the aqueous cleavage of the Ge-H bond of GeF3-H by HF, 3 further explicit waters, etchant at 1 mol/L, associative path by ωB97M-V/C-PCM//B3LYP-D4 (remark: this method missed its lab check) -> Gibbs free energy of the reactant complex relative to the separated reactants at 25 °C 40.8 kJ mol⁻¹, G_rel of the 1st intermediate (adduct, T = 25 °C, referenced to separated reactants) 9.9 kJ mol⁻¹, free energy of the second transition state (Ge–F bond formation and hydrogen transfer) with respect to the isolated reactants at 25 °C 54.3 kJ mol⁻¹, free energy of intermediate 2 (an adduct) with respect to the isolated reactants at 25 °C 13.3 kJ mol⁻¹, Gibbs energy of the third transition state relative to the separated reactants (Ge-H breaks and H transfer, 25 °C) 83.2 kJ/mol, Gibbs energy ΔG of the post-reactive complex relative to the reactants at infinite separation (25 °C) -32.0 kJ mol⁻¹
oxidative attack of aqueous HO₂⁻ on the Si–H bond of SiH₂F-H, 3 further explicit waters, etchant at 1 mol/L, multistep oxidation by PBE0-D3(BJ)/SMD//B3LYP-D4 (remark: this method missed its lab check) -> Gibbs free energy of the reactant complex relative to the separated reactants at 25 °C 29.4 kJ mol⁻¹, Gibbs free energy change for forming the intermediate adduct from the separated reactants at 25 °C -34.7 kJ mol⁻¹, ΔG‡ of TS2 for H transfer with O–H formation, Si–H cleavage and O–O cleavage at 25 °C, measured from the separated reactants 20.1 kJ mol⁻¹, Gibbs energy ΔG of the post-reactive complex relative to the reactants at infinite separation (25 °C) -456.9 kJ mol⁻¹
aqueous Ti-O scission with OH⁻ as the etching species (TiF₃-OTi(OH)₃ cluster for TiO₂), 3 further explicit waters, etchant at 1 mol/L, hydrolysis by ωB97M-V/SMD//B3LYP-D4 (remark: this method missed its lab check; includes the metal's uptake of water; the metal may hold too few waters; forms with a further bridge, which can be much lower, were left out) -> Gibbs free energy of the reactant complex relative to the separated reactants at 25 °C -86.6 kJ mol⁻¹, ΔG‡ (Ti–O cleavage, 25 °C, vs. separated reactants) -42.1 kJ mol⁻¹, Gibbs energy ΔG of the post-reactive complex relative to the reactants at infinite separation (25 °C) -68.8 kJ mol⁻¹
breaking of the Si-N bond of the SiN_x model cluster SiF₃-N(SiH₃)₂ by the HF/H₃O⁺ pair in water, 3 further explicit waters, etchant at 1 mol/L, its parts already together, associative path by PBE0-D3(BJ)/SMD//B3LYP-D4 (remark: this method missed its lab check) -> Gibbs free energy of the reactant complex relative to the separated reactants at 25 °C 37.2 kJ mol⁻¹, first transition-state free energy with respect to infinitely separated reactants (silicon–fluorine bond formation and hydrogen transfer, 25 °C) 53.9 kJ mol⁻¹, G_rel of the 1st intermediate (adduct, T = 25 °C, referenced to separated reactants) 39.2 kJ mol⁻¹, Gibbs free energy of the second transition state (H transfer) relative to the separated reactants at 25 °C 40.3 kJ mol⁻¹, free energy of intermediate 2 (an adduct) with respect to the isolated reactants at 25 °C 7.3 kJ mol⁻¹, Gibbs free energy of TS3 (Si-N bond cleavage) relative to the separated reactants at 25 °C 20.6 kJ mol⁻¹
aqueous Si-O scission with OH⁻ as the etching species (Si(OSiH₃)(OH)₂-OSiH₃ cluster for SiO₂), 3 further explicit waters, etchant at 1 mol/L, associative path by DLPNO-CCSD(T)/CBS//B3LYP-D4 plus ωB97M-V/SMD solvation (remark: this method missed its lab check) -> Gibbs free energy of the reactant complex relative to the separated reactants at 25 °C -12.3 kJ mol⁻¹, first transition-state free energy with respect to infinitely separated reactants (silicon–oxygen bond formation and hydrogen transfer, 25 °C) 46.1 kJ mol⁻¹, Gibbs free energy change for forming the intermediate adduct from the separated reactants at 25 °C 2.6 kJ mol⁻¹, ΔG‡(TS2) with respect to the separated reactants for Si–O bond scission at 25 °C 29.8 kJ mol⁻¹, Gibbs energy ΔG of the post-reactive complex relative to the reactants at infinite separation (25 °C) -12.5 kJ mol⁻¹
the aqueous cleavage of the Sn-O bond of Sn(OH)3-OSn(OH)2CH3 (a cluster model of a tin-oxo resist) by acid hydrolysis with H3O⁺, 3 further explicit waters, etchant at 1 mol/L, hydrolysis by ωB97M-V/SMD//B3LYP-D4 (remark: this method missed its lab check; includes the metal's uptake of water; the metal may hold too few waters; forms with a further bridge, which can be much lower, were left out) -> Gibbs free energy of the reactant complex relative to the separated reactants at 25 °C -58.6 kJ mol⁻¹, ΔG‡ (Sn–O cleavage, 25 °C, vs. separated reactants) 1.4 kJ mol⁻¹, Gibbs energy ΔG of the post-reactive complex relative to the reactants at infinite separation (25 °C) -39.5 kJ mol⁻¹
aqueous Si-O scission with H₂F₃⁻ as the etching species (Si(OSiH₃)₃-OH cluster for SiO₂), 3 further explicit waters, etchant at 1 mol/L, associative path by ωB97M-V/SMD//B3LYP-D4 (remark: this method missed its lab check) -> Gibbs free energy of the reactant complex relative to the separated reactants at 25 °C 28.7 kJ mol⁻¹, first transition-state free energy with respect to infinitely separated reactants (silicon–fluorine bond formation and hydrogen transfer, 25 °C) 48.4 kJ mol⁻¹, Gibbs free energy change for forming the intermediate adduct from the separated reactants at 25 °C 24.5 kJ mol⁻¹, ΔG‡(TS2) with respect to the separated reactants for Si–O bond scission at 25 °C 34.2 kJ mol⁻¹, Gibbs energy ΔG of the post-reactive complex relative to the reactants at infinite separation (25 °C) -2.2 kJ mol⁻¹
Si–N bond-breaking reaction of Si(OH)₃-NH₂ (a cluster representing silicon nitride) with HF and HCl in water, 3 further explicit waters, etchant at 1 mol/L, its parts already together, associative path by LC-ωPBE-D3(BJ)/SMD//B3LYP-D4 (remark: this method missed its lab check) -> Gibbs free energy of the reactant complex relative to the separated reactants at 25 °C -25.8 kJ mol⁻¹, first transition-state free energy with respect to infinitely separated reactants (silicon–fluorine bond formation and hydrogen transfer, 25 °C) -10.1 kJ mol⁻¹, Gibbs free energy change for forming the intermediate adduct from the separated reactants at 25 °C -52.4 kJ mol⁻¹, ΔG‡(TS2) with respect to the separated reactants for Si–N bond scission at 25 °C -29.0 kJ mol⁻¹, Gibbs energy ΔG of the post-reactive complex relative to the reactants at infinite separation (25 °C) -107.5 kJ mol⁻¹
oxidation of the Si-Si bond in the silicon cluster model Si(SiH₃)(OH)₂-SiH₃ by H₂SO₅ in aqueous solution, 3 further explicit waters, etchant at 1 mol/L, its parts already together, one-step oxidation by ωB97M-V/SMD//B3LYP-D4 (remark: this method missed its lab check) -> Gibbs free energy of the reactant complex relative to the separated reactants at 25 °C 18.5 kJ mol⁻¹, Gibbs energy of the transition state relative to the separated reactants (2 Si-O bonds form, Si-Si breaks, O-O breaks and H transfer, 25 °C) 125.7 kJ/mol, Gibbs energy ΔG of the post-reactive complex relative to the reactants at infinite separation (25 °C) -539.8 kJ mol⁻¹
aqueous Si-Ge scission with HF₂⁻ as the etching species (SiH₃-GeH₃ cluster for SiGe), 3 further explicit waters, etchant at 1 mol/L, associative path by ωB97M-V/SMD//B3LYP-D4 (remark: this method missed its lab check) -> Gibbs free energy of the reactant complex relative to the separated reactants at 25 °C 29.3 kJ mol⁻¹, ΔG of TS1 for Si-F bond formation at 25 °C with respect to the separate reactants 59.7 kJ mol⁻¹, G_rel of the 1st intermediate (adduct, T = 25 °C, referenced to separated reactants) 53.1 kJ mol⁻¹, relative Gibbs energy ΔG of INT2 (bond cleaved, incoming group bound to the central atom, 25 °C, separated reactants as zero) 62.7 kJ mol⁻¹, free energy at 25 °C of the third activated complex (2 hydrogen transfers) with the separated reactants taken as zero 79.5 kJ mol⁻¹, Gibbs energy ΔG of the post-reactive complex relative to the reactants at infinite separation (25 °C) -64.9 kJ mol⁻¹
the aqueous cleavage of the Ge-Ge bond of Ge(SiH3)2(OH)-GeH3 (a cluster model of SiGe) by water, 3 further explicit waters, in pure water, associative path by LC-ωPBE-D3(BJ)/SMD//B3LYP-D4 (remark: this method missed its lab check) -> Gibbs free energy of the reactant complex relative to the separated reactants at 25 °C 13.7 kJ mol⁻¹, G_rel of the 1st intermediate (adduct, T = 25 °C, referenced to separated reactants) 140.4 kJ mol⁻¹, Gibbs energy change from the separated reactants to transition state 2 (Ge–Ge bond scission) at 25 °C 158.8 kJ mol⁻¹, relative Gibbs energy ΔG of INT2 (bond cleaved, incoming group bound to the central atom, 25 °C, separated reactants as zero) 157.2 kJ mol⁻¹, INT3 free energy at 25 °C referenced to infinitely separated reactants (after bond scission, with a new group on the reaction center) 146.6 kJ mol⁻¹, Gibbs energy ΔG of the post-reactive complex relative to the reactants at infinite separation (25 °C) 17.9 kJ mol⁻¹
NH₃-assisted hydrolysis of the Hf–O bond in the HfO₂ cluster model Hf(OH)₃-OHf(OH)₃ in aqueous solution, 3 further explicit waters, etchant at 1 mol/L, hydrolysis by ωB97M-V/SMD//B3LYP-D4 (remark: this method missed its lab check; includes the metal's uptake of water; the metal may hold too few waters; forms with a further bridge, which can be much lower, were left out) -> Gibbs free energy of the reactant complex relative to the separated reactants at 25 °C -129.0 kJ mol⁻¹, ΔG‡ (Hf–O cleavage, 25 °C, vs. separated reactants) -70.2 kJ mol⁻¹, Gibbs energy ΔG of the post-reactive complex relative to the reactants at infinite separation (25 °C) -73.1 kJ mol⁻¹
the aqueous cleavage of the Si-O bond of SiF3-OSiH3 (a cluster model of SiO2) by water (helped by NH3), 3 further explicit waters, etchant at 1 mol/L, associative path by ωB97M-V/C-PCM//B3LYP-D4 (remark: this method missed its lab check) -> Gibbs free energy of the reactant complex relative to the separated reactants at 25 °C 32.2 kJ mol⁻¹, G_rel of the 1st intermediate (adduct, T = 25 °C, referenced to separated reactants) 15.6 kJ mol⁻¹, free energy of intermediate 2 (an adduct) with respect to the isolated reactants at 25 °C -32.5 kJ mol⁻¹, ΔG(isolated reactants → TS3) at 25 °C with the Si-O bond forming in TS3 -1.8 kJ mol⁻¹, ΔG(INT3, adduct) vs. separated reactants at 25 °C -8.6 kJ mol⁻¹, free energy of TS4 (3 hydrogen transfers) relative to the isolated reactants at 25 °C 36.7 kJ mol⁻¹
NH₃-assisted hydrolysis of the Si–O bond in the SiO₂ cluster model SiF₃-OSi(OH)₃ in aqueous solution, 3 further explicit waters, etchant at 1 mol/L, associative path by ωB97M-V/SMD//B3LYP-D4 (remark: this method missed its lab check) -> Gibbs free energy of the reactant complex relative to the separated reactants at 25 °C 5.2 kJ mol⁻¹, ΔG of TS1 for Si-O bond formation at 25 °C with respect to the separate reactants 14.7 kJ mol⁻¹, G_rel of the 1st intermediate (adduct, T = 25 °C, referenced to separated reactants) 11.8 kJ mol⁻¹, ΔG(TS2, 2 H transfers) vs. separated reactants at 25 °C 14.4 kJ mol⁻¹, free energy of intermediate 2 (an adduct) with respect to the isolated reactants at 25 °C -50.0 kJ mol⁻¹, ΔG(isolated reactants → TS3) at 25 °C with the Si-O bond forming in TS3 -17.0 kJ mol⁻¹
Si–O bond cleavage in Si(OH)₂F-OSi(OH)₃ (a cluster model of SiO₂) by H₃PO₄ in aqueous solution, 3 further explicit waters, etchant at 1 mol/L, associative path by ωB97M-V/C-PCM//B3LYP-D4 (remark: this method missed its lab check) -> Gibbs free energy of the reactant complex relative to the separated reactants at 25 °C 17.9 kJ mol⁻¹, ΔG of TS1 for Si-O bond formation at 25 °C with respect to the separate reactants 28.3 kJ mol⁻¹, G_rel of the 1st intermediate (adduct, T = 25 °C, referenced to separated reactants) 29.6 kJ mol⁻¹, Gibbs free energy of the second transition state (H transfer) relative to the separated reactants at 25 °C 51.2 kJ mol⁻¹, free energy of intermediate 2 (an adduct) with respect to the isolated reactants at 25 °C 40.8 kJ mol⁻¹, Gibbs free energy of TS3 (Si-O bond cleavage) relative to the separated reactants at 25 °C 45.2 kJ mol⁻¹
the aqueous cleavage of the Si-N bond of Si(NHSiH3)2(NH2)-NH2 (a cluster model of silicon nitride) by F⁻, 3 further explicit waters, etchant at 1 mol/L, associative path by PBE0-D3(BJ)/SMD//B3LYP-D4 (remark: this method missed its lab check) -> Gibbs free energy of the reactant complex relative to the separated reactants at 25 °C 20.0 kJ mol⁻¹, ΔG of TS1 for Si-F bond formation at 25 °C with respect to the separate reactants 58.5 kJ mol⁻¹, G_rel of the 1st intermediate (adduct, T = 25 °C, referenced to separated reactants) 47.8 kJ mol⁻¹, free energy of intermediate 2 (an adduct) with respect to the isolated reactants at 25 °C 32.9 kJ mol⁻¹, Gibbs free energy of TS3 (Si-N bond cleavage) relative to the separated reactants at 25 °C 60.7 kJ mol⁻¹, Gibbs energy ΔG of the post-reactive complex relative to the reactants at infinite separation (25 °C) 2.4 kJ mol⁻¹
Ge–Si bond cleavage in Ge(GeH₃)(SiH₃)(OH)-SiH₃ (a cluster model of SiGe) by HF in aqueous solution, 3 further explicit waters, etchant at 1 mol/L, direct path with no adduct by ωB97M-V/C-PCM//B3LYP-D4 (remark: this method missed its lab check) -> Gibbs free energy of the reactant complex relative to the separated reactants at 25 °C 21.4 kJ mol⁻¹, Gibbs free energy of the transition state (Ge–F formation, Ge–Si cleavage, 2 H transfers) relative to the separated reactants at 25 °C 166.2 kJ mol⁻¹, Gibbs energy ΔG of the post-reactive complex relative to the reactants at infinite separation (25 °C) -1.6 kJ mol⁻¹
aqueous Ge-O scission with OH⁻ as the etching species (Ge(OH)₃-OGeH₃ cluster for GeO₂), 3 further explicit waters, etchant at 1 mol/L, associative path by ωB97M-V/SMD//B3LYP-D4 (remark: this method missed its lab check) -> Gibbs free energy of the reactant complex relative to the separated reactants at 25 °C -5.0 kJ mol⁻¹, first transition-state free energy with respect to infinitely separated reactants (germanium–oxygen bond formation and hydrogen transfer, 25 °C) 28.3 kJ mol⁻¹, Gibbs free energy change for forming the intermediate adduct from the separated reactants at 25 °C -12.2 kJ mol⁻¹, ΔG‡(TS2) with respect to the separated reactants for Ge–O bond scission at 25 °C 27.0 kJ mol⁻¹, Gibbs energy ΔG of the post-reactive complex relative to the reactants at infinite separation (25 °C) 2.8 kJ mol⁻¹
aqueous Si-Sn scission with F⁻ as the etching species (SiH₂(OH)-SnH₃ cluster for SiGeSn), 3 further explicit waters, etchant at 1 mol/L, direct path with no adduct by DLPNO-CCSD(T)/CBS//B3LYP-D4 plus ωB97M-V/SMD solvation (remark: this method missed its lab check) -> Gibbs free energy of the reactant complex relative to the separated reactants at 25 °C 25.0 kJ mol⁻¹, free energy of TS1 (forming Si-F, breaking Si-Sn) relative to isolated reactants at 25 °C 55.1 kJ mol⁻¹, G(intermediate) − G(separated reactants) at 25 °C (bond broken, new group on the center) -11.3 kJ mol⁻¹, Gibbs free energy of the second transition state (H transfer) relative to the separated reactants at 25 °C 18.2 kJ mol⁻¹, Gibbs energy ΔG of the post-reactive complex relative to the reactants at infinite separation (25 °C) -47.0 kJ mol⁻¹
the aqueous cleavage of the Ge-Si bond of GeH2(SiH3)-SiH3 (a cluster model of SiGe) by two HF, 3 further explicit waters, etchant at 1 mol/L, its parts already together, direct path with no adduct by ωB97M-V/SMD//B3LYP-D4 (remark: this method missed its lab check) -> Gibbs free energy of the reactant complex relative to the separated reactants at 25 °C 31.2 kJ mol⁻¹, Gibbs free energy of the transition state (Ge–F formation, Ge–Si cleavage, 4 H transfers) relative to the separated reactants at 25 °C 178.8 kJ mol⁻¹, Gibbs energy ΔG of the post-reactive complex relative to the reactants at infinite separation (25 °C) 19.7 kJ mol⁻¹
aqueous Sn-O scission with HF₂⁻ as the etching species (Sn(OH)₃-OSn(OH)₃ cluster for SnO₂), 1 further explicit water, etchant at 1 mol/L, a path on which the metal first binds the new group by ωB97M-V/C-PCM//B3LYP-D4 (remark: this method missed its lab check; includes the metal's uptake of water; the metal may hold too few waters; with so few waters the separated reactants lie too high, so the etchant seems too reactive; forms with a further bridge, which can be much lower, were left out) -> Gibbs free energy of the reactant complex relative to the separated reactants at 25 °C -33.0 kJ mol⁻¹, ΔG of TS1 for Sn-F bond formation at 25 °C with respect to the separate reactants -30.9 kJ mol⁻¹, ΔG(INT1) at 25 °C relative to separated reactants (scissile bond intact, incoming non-water ligand coordinated to the metal) -75.5 kJ mol⁻¹, Gibbs free energy of the second transition state (H transfer) relative to the separated reactants at 25 °C -67.7 kJ mol⁻¹, second-intermediate free energy referenced to the free reactants (bond not yet broken, entering group other than water bonded to the metal, 25 °C) -96.7 kJ mol⁻¹, TS3 free energy relative to the reactants at infinite separation (Sn-F bond-forming step with H transfer, T = 25 °C) -76.4 kJ mol⁻¹
aqueous Si-O scission with OH⁻ as the etching species (Si(OH)₃-OSiH₃ cluster for SiO₂), 1 further explicit water, etchant at 1 mol/L, associative path by PBE0-D3(BJ)/SMD//B3LYP-D4 (remark: this method missed its lab check; with so few waters the separated reactants lie too high, so the etchant seems too reactive) -> Gibbs free energy of the reactant complex relative to the separated reactants at 25 °C -33.3 kJ mol⁻¹, first transition-state free energy with respect to infinitely separated reactants (silicon–oxygen bond formation and hydrogen transfer, 25 °C) 20.5 kJ mol⁻¹, Gibbs free energy change for forming the intermediate adduct from the separated reactants at 25 °C -18.7 kJ mol⁻¹, ΔG‡(TS2) with respect to the separated reactants for Si–O bond scission at 25 °C 3.1 kJ mol⁻¹, Gibbs energy ΔG of the post-reactive complex relative to the reactants at infinite separation (25 °C) -37.9 kJ mol⁻¹
cleavage of the Si–H bond in Si(SiH₃)₂F-H (Si cluster model) by aqueous OH⁻, 3 further explicit waters, etchant at 1 mol/L, associative path by r2SCAN-D4/SMD//B3LYP-D4 (remark: this method missed its lab check) -> Gibbs free energy of the reactant complex relative to the separated reactants at 25 °C 33.2 kJ mol⁻¹, Gibbs free energy change for forming the intermediate adduct from the separated reactants at 25 °C -14.8 kJ mol⁻¹, Gibbs free energy of TS2 (Si–H cleavage and 2 H transfers) relative to the separated reactants at 25 °C 13.9 kJ mol⁻¹, Gibbs energy ΔG of the post-reactive complex relative to the reactants at infinite separation (25 °C) -98.1 kJ mol⁻¹
aqueous Si-Ge scission with HF₂⁻ as the etching species (SiH(GeH₃)(OH)-GeH₃ cluster for SiGe), 3 further explicit waters, etchant at 1 mol/L, associative path by LC-ωPBE-D3(BJ)/SMD//B3LYP-D4 (remark: this method missed its lab check) -> Gibbs free energy of the reactant complex relative to the separated reactants at 25 °C 19.8 kJ mol⁻¹, ΔG of TS1 for Si-F bond formation at 25 °C with respect to the separate reactants 58.0 kJ mol⁻¹, G_rel of the 1st intermediate (adduct, T = 25 °C, referenced to separated reactants) 40.5 kJ mol⁻¹, ΔG‡(TS2) with respect to the separated reactants for Si–Ge bond scission at 25 °C 69.9 kJ mol⁻¹, relative Gibbs energy ΔG of INT2 (bond cleaved, incoming group bound to the central atom, 25 °C, separated reactants as zero) 68.7 kJ mol⁻¹, ΔG(isolated reactants → TS3) at 25 °C with the Si-F bond forming in TS3 75.2 kJ mol⁻¹